Simulation summary

At the r2SCAN level, Sr2TiFeO6 in Fm-3m shows a bulk modulus of 179 GPa. According to PBEsol0, monoclinic ordered In0.5Al0.5N in Cm has a calculated direct band gap of 2.998 eV. In the lab, In0.5Al0.5N (alloy, wurtzite, P63mc) shows an optical gap of 2.56 eV (film, sputtered on sapphire, degenerate n-type 10^20-10^21 cm-3, Burstein-Moss shifted). According to r2SCAN, rhombohedral GaP (gallium phosphide) in R-3m ((0001) biaxial strain, ε∥ = +1.5%, ε⊥ = 0) has a strain energy per atom of 5.629 meV atom⁻¹ and an avg. in-plane stress (+ = tension) of 2.858 GPa. According to PBE, MgFeO2 in R-3m (remark: doubtful: it includes the strain energy of another functional's geometry) has an E_f of -1.87 eV/atom.